HSE06 gives Cd4BeTe5 [R3m, no. 160] (ε_[0001] = -1%, uniaxial) a calculated smallest direct gap of 1.795 eV. rVV10 gives ordered Zr1.5Ti1.5Te2 [Amm2, no. 38] (ε_[100] = +2%, uniaxial) (remark: doubtful) a density of states within about 0.2 eV of the Fermi level of 0.674 states/eV per atom. MACE-MPA-0 (machine-learned potential) gives SrO3 [Aea2, no. 41] ([100], [010] shear strain component = +3%) (remark: doubtful: it relaxed to a cell whose proportions differ from the given one's by over 8%) an energy relative to the unstrained cell of 1.175 meV/atom and a shear stress of 0.844 GPa. PBEsol gives Co2Ni2GeTi [P4mm, no. 99] a density of states within about 0.2 eV of the Fermi level of 1.080 states/eV per atom. MS2 gives ordered Sn0.125Si0.875 [I-42m, no. 121] a volume of 21.5 Å³ per atom. PET-MAD-S 1.6 (machine-learned potential) predicts that In2Al2P3Sb [R3m] has an elastic constant C44 of 26.46 GPa, a Poisson's ratio (Hill average) of 0.291, a Vickers hardness (empirical estimate) of 4.664 GPa, a longitudinal speed of sound in a polycrystal of 5.056 km/s, a transverse speed of sound in a polycrystal of 2.743 km/s and an elastic Debye temperature of 310.8 K. HLE17 predicts that BiGaWO6 [P312, no. 149] has an electron effective mass of 0.87 electron masses. SOGGA11 predicts that LaScS2 [P4/mmm, no. 123] has a volume of 21.3 Å³ per atom.